[BEEF-vdW] Sc2IrAl (space group P4/mmm, tetragonal) (remark: without LO-TO splitting): maximum zone-center phonon frequency (no LO-TO splitting) = 284 1/cm
[PET-OMat-S (machine-learned potential)] RbMgCrBr6 (space group P312, trigonal) (remark: without LO-TO splitting): maximum zone-center phonon frequency (no LO-TO splitting) = 277 1/cm